DFT-HSE06 gives ordered Sn$_{0.5}$Ge$_{0.5}$Bi$_{2}$Se$_{4}$ [R3m] a computed smallest direct gap of 1.012 eV and a median optical transition energy of 2.948 eV. HSE06+D3(BJ) gives C$_{10}$H$_{16}$O$_{5}$ [P1] (under 1 GPa) a computed smallest direct gap of 7.401 eV. DFT-HSE06 gives YIn$_{5}$AlN$_{7}$ [R3m] a computed energy gap of 1.71 eV. optB88-vdW gives Au$_{4}$CuIn$_{5}$ [P3m1] a DOS near E$_{F}$ (about ±0.2 eV) of 0.333 states/eV per atom. DFT-r2SCAN predicts that Cd$_{6}$S$_{2}$SeTe$_{3}$ [Cm] ((001)-plane biaxial strain: -2%) has a volume of 30.2 Å3/atom. rev-vdW-DF2 predicts that Zr$_{2}$WTiTe$_{8}$ [C2/m] ((100)-plane biaxial strain: -4.5%) has a volume of 26.1 Å3/atom. DFT-r2SCAN gives Sc$_{5}$RhPd$_{4}$ [P4/mmm] ((100)-plane biaxial strain: -2%) a cell length c of 16.09 Å, a volumetric mass density of 7.197 g/cm3, a mean nearest-neighbour distance of 2.821 Å, a shortest Rh–X distance (X in the first shell) of 2.795 Å, a maximum distance from Rh to its first-shell neighbors of 2.795 Å and a strain perpendicular to the (100) plane of 2.417 %. optB88-vdW gives Zr$_{2}$PdSi$_{2}$ [Immm] a DOS near E$_{F}$ (about ±0.2 eV) of 0.680 states/eV per atom. RPA@r²SCAN predicts that GeC [P63/mmc] has a formation enthalpy of 0.76 eV per atom. DFT-PBEsol predicts that Na$_{3}$CrI$_{6}$ [P-31c] has a bulk modulus K of 14 GPa. DFT-PBEsol gives AsSO [I4/mmm] a computed energy gap of 0.00 eV. PET-MAD-S 1.6 (machine-learned potential) gives HfTaV$_{2}$C$_{4}$ [C2/m] a softest optical mode frequency at q = 0 (negative if unstable) of 106.6 1/cm. DFT-PBEsol predicts that NiFe [Pm-3m] has a DOS near E$_{F}$ (about ±0.2 eV) of 1.569 states/eV per atom, a ⟨v$_{F}$⟩ of 2.418 10⁵ m/s, a spin polarisation near the Fermi level of -81.47 % and a highest spin magnetic moment among all atomic sites of 2.691 Bohr magnetons. Experiment gives Fe0.5Ni0.5 (alloy, Fm-3m) an ordered moment of 2.54 μB (single crystal, for Fe, 300 K, disordered, neutron scattering). DFT-PBEsol predicts that Sc$_{2}$Rh$_{4}$CdAl [P4/mmm] (in the unit cell of Sc$_{2}$Rh$_{4}$TlAl) has a DOS near E$_{F}$ (about ±0.2 eV) of 0.332 states/eV per atom, an arithmetic mean of the Voigt and Reuss shear moduli of 73.53 GPa, an aggregate Young's modulus Y (VRH) of 190.8 GPa, an elastic stiffness c11 of 257.5 GPa, an elastic stiffness c12 of 97.65 GPa and an elastic stiffness c13 of 116.5 GPa. DFT-PBEsol gives ordered In$_{0.5}$Ga$_{0.5}$Al$_{2}$Bi$_{2}$P [Cm] an optical reflectivity at a wavelength of 589 nm of 42.65 %, a n(589 nm) of 4.163, an extinction coefficient k at 589 nm of 1.543, a n(193 nm) of 0.867 and an extinction coefficient k at 193 nm of 2.154. DFT (LDA) predicts that OF$_{2}$ (oxygen difluoride) [P4$_{2}$/mnm] (remark: doubtful: it includes the strain energy of another functional's geometry) has a formation enthalpy of 0.34 eV per atom. PET-OMat-S (machine-learned potential) predicts that Ba$_{3}$NiO$_{4}$ [R-3c] ((0001)-plane biaxial strain: +0.5%) has a ΔE vs. the undeformed cell of 0.407 meV per atom and an average in-plane stress (σ$_{xx}$ + σ$_{yy}$)/2 (tensile > 0) of 0.686 GPa. r²SCANh predicts that ordered In$_{0.4}$Ga$_{0.6}$As [Imm2] has a computed smallest direct gap of 0.839 eV. As measured, In0.4Ga0.6As (alloy, F-43m) has a band gap of 0.9 eV (polycrystal, direct, n-type, extrapolated to 0 K, optical absorption). r²SCANh predicts that MgSb$_{4}$O$_{8}$ [P-1] has an onset energy of strong light absorption (abs. coeff. 10/μm) of 3.276 eV, an optical reflectivity at a wavelength of 589 nm of 17.09 %, a n(589 nm) of 2.410, an extinction coefficient k at 589 nm of 0.000, a n(193 nm) of 2.237 and an extinction coefficient k at 193 nm of 1.444. DFT (LDA) predicts that H$_{2}$Ca$_{2}$O$_{3}$ [P-3m1] (uniaxial strain ε = -0.8% along [11-20]) has an electron effective mass m* of 0.50 mₑ. DFT-r2SCAN predicts that luzonite Cu$_{3}$AsS$_{4}$ (under 3 GPa) has a volume change of -3.290 %. DFT-r2SCAN predicts that ordered Hf$_{0.5}$Zr$_{0.5}$Sb$_{0.5}$As$_{0.5}$ [P-3m1] has a volumetric mass density of 8.788 g/cm3, a mean nearest-neighbour distance of 2.740 Å, a unit cell dimension a of 3.919 Å and a cell length c of 26.50 Å. r²SCANh gives C$_{18}$H$_{10}$Cl$_{2}$O$_{2}$Se$_{2}$ [P-1] a computed energy gap of 1.82 eV. DFT-HSE06 gives IrCo$_{5}$Al$_{6}$ [Cmmm] a volume of 11.5 Å3/atom. DFT-PBEsol gives Nb$_{2}$Mg [I4/mmm] a DOS near E$_{F}$ (about ±0.2 eV) of 1.174 states/eV per atom, a ⟨v$_{F}$⟩ of 3.093 10⁵ m/s, an arithmetic mean of the Voigt and Reuss shear moduli of 44.90 GPa, an aggregate Young's modulus Y (VRH) of 116.4 GPa, an elastic stiffness c11 of 177.7 GPa and an elastic stiffness c12 of 121.2 GPa. DFT-PBEsol gives Sr3Al3Si2SbO14 [P321] (+1.5% biaxial strain in the (0001) plane) a volume of 12.9 Å3/atom. DFT-r2SCAN gives Cu$_{2}$ZnO$_{4}$ [I4$_{1}$/a] ((001)-plane biaxial strain: +2.4%) a volume of 9.9 Å3/atom. DFT-PBEsol predicts that Ba$_{2}$PBr [R-3m] has a bulk modulus K of 30 GPa. DFT-PBEsol gives KAg$_{2}$BiCl$_{6}$ [R-3] a volume of 30.0 Å3/atom. MS-PBEl gives Cr$_{3}$Ni [Pm-3n] a formation enthalpy of 0.22 eV per atom. BEEF-vdW predicts that Cs$_{2}$UO$_{2}$I$_{4}$ [C2/m] has an arithmetic mean of the Voigt and Reuss shear moduli of 2.15 GPa, an aggregate Young's modulus Y (VRH) of 5.94 GPa, a ν$_{H}$ of 0.385, a v$_{L}$ (polycrystal) of 1.604 km/s and a transverse elastic wave velocity in the polycrystal of 0.695 km/s. DFT-r2SCAN predicts that Sc$_{2}$Zr$_{3}$Co$_{2}$ [C2/m] (under 6 GPa) has a volume of 18.5 Å3/atom.